Computed values

When randomly placed P atoms on Al sites in RuAl (Pm-3m) (6.1 per 100 lattice sites, or 12% of the Al sites) is calculated with PBEsol, the DOS at E_F is 0.70 states/(eV atom).